Calculated properties

r²SCAN gives orthorhombic BaMgSn$_2$ (Pnma) a density ρ of 5.21 g cm⁻³, an energy above the convex hull of competing phases of 52 meV per atom, an atomization energy per atom of 3.14 eV atom⁻¹ and a DOS at the Fermi level of 0.16 per eV per atom.

the study of adsorption in HSE06 (starting from r2SCAN's structures) predicts that hexagonal tricopper silicide(0001) (P6$_3$/mmc) has a HSE06 ΔE$_{ads}$(S) of -0.686 eV.

r2SCAN+rVV10 gives monoclinic Cs$_2$Ga$_2$As$_2$O (C2/m) a density ρ of 5.22 g cm⁻³, an energy above the convex hull of competing phases of 5 meV per atom and an atomization energy per atom of 3.39 eV atom⁻¹.

r²SCAN gives the (11-20) surface of Sc2BiSe (R-3m) (remark: on (11−20), with the saddle 0.45 eV below the gas) a r²SCAN barrier height E$_b$ for dissociative chemisorption of gaseous NH$_3$ of 0.00 eV.